Pb2SnSSe2 (Imm2), (100) surface, 6.3 Å film
functional: DFT (PBEsol)
ionization potential: 4.4 eV

MoSSe (Pmma), sheet, 2 layers
functional: r2SCAN+D3(BJ)
ionization potential: 5.4 eV

CsAuSe3 (C2/c), (010) surface, 13.1 Å film
functional: r2SCAN meta-GGA
ionization potential: 5.4 eV

InSbSnS (R3m), (11-20) surface plane, 9.5 Å film
functional: r2SCAN meta-GGA
ionization potential: 4.8 eV

ordered CdSe0.8Te0.2 (I-4), (100) surface plane, 14.6 Å film
functional: DFT-LDA
ionization potential: 5.7 eV

Cu2MgSe2 (R-3m), (11-20) surface plane, 7.8 Å film
functional: DFT (PBEsol)
ionization potential: 4.8 eV